When BaAu2P4 in Fddd is calculated with r2SCAN with spin–orbit coupling (remark: The undoped crystal's own electrons and holes change the coefficient by 10 μV/K or more up to 10¹⁸ per cm³ at 600 K and up to 10¹⁹ at 900 K, and the second set's often at heavier doping and lower temperature too. Those values hang on the gap, and on giving electrons and holes the same relaxation time. r2SCAN usually makes a gap too narrow. HSE06 gives these bands a gap of 0.75 eV), the Seebeck tensor component S_aa at 300 K without doping is 592 uV/K, the Seebeck tensor component S_aa at 600 K without doping is 336 uV/K, the Seebeck tensor component S_aa at 900 K without doping is 250 uV/K, the S_b (undoped, 300 K) is 276 uV/K, the S_b (undoped, 600 K) is 157 uV/K and the S_b (undoped, 900 K) is 115 uV/K.
We ran HSE06 with spin–orbit coupling on p-type transport in SnNbF7 in P2_1/m and found that its Seebeck coefficient (1e+18 cm⁻³ doping, 300 K) is 746 uV/K, its Seebeck coefficient (1e+19 cm⁻³ doping, 300 K) is 548 uV/K, its Seebeck coefficient (1e+20 cm⁻³ doping, 300 K) is 350 uV/K and its Seebeck coefficient (1e+21 cm⁻³ doping, 300 K) is 155 uV/K.
When n-type conduction in half-Heusler HoPdBi is calculated with r2SCAN with spin–orbit coupling (remark: The undoped crystal's own electrons and holes change the coefficient by 10 μV/K or more up to 10¹⁹ per cm³ at 300 K, up to 10²⁰ at 600 K and up to 10²⁰ at 900 K, and the second set's often at heavier doping and lower temperature too. Those values hang on the gap, and on giving electrons and holes the same relaxation time. In the DFT code and without spin-orbit coupling, HSE06 gives these bands a gap of 0.15 eV), the Seebeck coefficient (1e+18 cm⁻³ doping, 900 K) is -44 uV/K, the Seebeck coefficient (1e+19 cm⁻³ doping, 900 K) is -59 uV/K, the Seebeck coefficient (1e+20 cm⁻³ doping, 900 K) is -164 uV/K and the Seebeck coefficient (1e+21 cm⁻³ doping, 900 K) is -134 uV/K.
We ran r2SCAN+U on Sr3CoRhO6 in C2/c and found that its rms vibrational amplitude of Sr in the a direction at 298 K is 0.078 Å, its square root of the b-axis mean-square displacement of Sr at 298 K is 0.075 Å, its rms thermal displacement of Sr atoms parallel to c at 298 K is 0.075 Å, its rms vibrational amplitude of Co in the a direction at 298 K is 0.105 Å, its square root of the b-axis mean-square displacement of Co at 298 K is 0.088 Å and its rms thermal displacement of Co atoms parallel to c at 298 K is 0.094 Å.
When NaAlP2S6 in Fdd2 (600 K) is calculated with r²SCAN, the median mean free path of heat carriers is 13 nm, the median speed of heat-carrying phonons is 2.5 km s⁻¹ and the median relaxation time of heat-carrying phonons is 4.2 ps.
When 2H-AgFeO2 is calculated with r2SCAN+U, the formation energy per atom is -1.17 eV atom⁻¹.
We ran r2SCAN and HSE06 on Gd3NCl6 in P-1 and found that its electronic dielectric constant is 3.59, its ionic part of the relative permittivity is 8.32, its refr. index is 1.90, its optical birefringence is 0.053, its optical reflectivity at photon energies below E_g is 0.096 and its optical polarizability is 26.9 Å³ per formula unit.
We ran r2SCAN with spin–orbit coupling on p-type transport in Sr2LaSbO6 in P2_1/c and found that its Seebeck coefficient (1e+18 cm⁻³ doping, 300 K) is 722 uV/K, its Seebeck coefficient (1e+19 cm⁻³ doping, 300 K) is 524 uV/K, its Seebeck coefficient (1e+20 cm⁻³ doping, 300 K) is 328 uV/K and its Seebeck coefficient (1e+21 cm⁻³ doping, 300 K) is 143 uV/K.